{"compound": "hydroxylated (-111) face of monoclinic-phase HfO2 bearing 2.3 terminal and 2.3 bridging OH groups per square nanometer", "system": "surface O atom (bonded to Hf, and to Si of the adsorbate; accepting an H bond from O; level with the adsorbate-free surface's top heavy atom) beside the adsorbed product of the step O-H* + SiPh(OMe)3 → O-SiPh(OMe)2* + MeOH, areal coverage of 0.76 per square nanometer", "method": "HSE06 ΔSCF on r2SCAN+rVV10 geometries", "remark": "its lab check passed, but had no case like this; the product may have lower forms", "core-level O 1s binding energy (from the vacuum level of the adsorbate-free surface, calibrated to one measured line) [eV]": 535.16, "core-level O 1s binding-energy shift (relative to the substrate's own line) [eV]": -0.04}
{"compound": "a-InGaZnO4 (low density, 5.53 g/cc)", "system": "In atom (neighbours O at 2.07, 2.12, 2.16, 2.51 and 2.55 Å; nearest metal In at 3.14 Å; 2.01 Å from the defect) with the most spin in its sphere at an O vacancy (charge +1; the missing O was bonded to 3 In; nearest metals In at 1.9 Å, In at 2.0 Å, In at 2.6 Å, Ga at 2.9 Å and In at 3.1 Å)", "method": "HSE06 on r2SCAN geometries", "remark": "a learned potential made the glass; this form is never the stable one in HSE06", "net s spin on the atom (in its PAW sphere) [electrons]": 0.090, "net p spin on the atom (in its PAW sphere) [electrons]": 0.066, "net d spin on the atom (in its PAW sphere) [electrons]": 0.006}
{"compound": "amorphous In-Ga-Zn oxide (In:Ga:Zn = 2:1:2)", "system": "O atom (bonded to 1 Ga and 3 Zn at 1.81 to 2.07 Å), defect-free, quenched sample 1", "method": "HSE06 on r2SCAN geometries", "remark": "such values missed their lab check; a learned potential made the glass", "quadrupole coupling C_Q of ¹⁷O [MHz]": 2.69}
{"compound": "the gas-phase dissociative ionization e⁻ + Mo(CO)3 → Mo(CO)2 + CO⁺ + 2 e⁻", "method": "CCSD(T)//ωB97X-D3(BJ)", "remark": "not checked against measurements; a ground state's spin is unsure", "thermochemical threshold energy at 0 K [eV]": 16.56}
{"compound": "interstitial O solute at an asymmetric Σ23 40.5° grain boundary in bcc Mo with (5 -14 3)/(-5 -13 6) boundary planes", "system": "stability rank 17 (of 86 sites, from the most stable down) by ML interatomic potential, 0.66 solute atoms per nm² of area", "method": "DFT (r2SCAN)", "shortest O-Mo distance [Å]": 2.01, "Bader charge of the O solute [e]": -1.27, "Voronoi volume of the O solute [Å³]": 10.9}
{"compound": "gold atom replacing selenium in a free-standing 2H-MoSe2 monolayer", "method": "r2SCAN+rVV10", "remark": "such values missed their lab check", "transition level above valence band (+1/0) [eV]": 0.54, "transition level below conduction band (+1/0) [eV]": 1.03, "transition level relative to the vacuum level (+1/0) [eV]": -5.04, "transition level above valence band (0/-1) [eV]": 1.36, "transition level below conduction band (0/-1) [eV]": 0.21, "transition level relative to the vacuum level (0/-1) [eV]": -4.22}
{"compound": "cluster of 6 Co atoms on adsorbate-free Si(100) in the p(2×2) buckled-dimer reconstruction", "system": "lowest-energy isomer identified, without surface reaction", "method": "r2SCAN+rVV10", "remark": "this method missed its lab check; an atom lies within the surface; a larger cell may hold a lower, longer shape; rests on an intact structure that is metastable against reacting with the surface", "binding energy per atom against isolated adatoms (positive if bound) [eV]": 0.38, "energy to detach one atom as an isolated adatom [eV]": 0.55, "binding energy per atom against free atoms (positive if bound) [eV]": 4.24, "energy to split into adsorbed clusters of 4 and 2 atoms [eV]": 0.98, "energy to split into adsorbed clusters of 3 and 3 atoms [eV]": 2.02}
{"compound": "the gas-phase addition RuO4 + Si2H6 → RuO2(SiH3O)2", "method": "PW6B95-D3(BJ) on a saddle from the learned potential OrbMol-v2", "remark": "not checked against measurements; DFT didn't confirm this saddle", "transition-state electronic energy relative to the separated reactants (singlet path) [kJ/mol]": 51.0}
{"compound": "clean (0001) facet of Ru", "system": "reaction MoO2Cl2 → MoO2Cl2* (between the inhibitors) at a full inhibitor layer of ethanol (bound by EtOH → C2H5O* + ½ H2; 5.7 per nm²), less one molecule per cell,, cell footprint 1.57 nm²", "method": "r2SCAN+rVV10", "remark": "not checked against measurements; the inhibitors move aside, over an unknown barrier; the top may be a constrained point on the way into the layer", "transition-state energy (relative to the separated reactants) [eV]": -0.69}
{"compound": "nickel monoaluminide (NiAl)", "space_group": "Pm-3m", "system": "vacancy-assisted rhodium migration, substitutional on the Al site, paired with V_Al", "method": "RPBE on r2SCAN geometries", "remark": "not checked against measurements; a lower, disordered structure isn't counted", "solute-vacancy binding energy (positive if they attract) [eV]": 0.33}
{"compound": "gaseous Hf(SiMe3)Cl3⁺", "system": "doublet, cation of: trichloro(trimethylsilyl)hafnium", "method": "ωB97X-D3(BJ)", "zero-point energy [eV]": 3.116}
{"compound": "(101)-oriented α-cristobalite SiO2 with a single-silanol surface concentration of 4.9 × 10¹⁴ cm⁻²", "system": "O atom (in C4H12NO3Si; bonded to C and O) of the adsorbed product of the step O-SiMe2(NMe2)* + O3 → O-SiMe2(NMeCH2-OOOH)* (earlier: SiMe2(NMe2)2 binds at O-H and loses NMe2 as HNMe2), areal coverage of 0.61 per square nanometer", "method": "r2SCAN ΔSCF on r2SCAN+rVV10 geometries", "remark": "not checked against measurements; the product may have lower forms", "initial-state part of the O 1s shift (relative to O bonded to O in gaseous O3) [eV]": -0.60}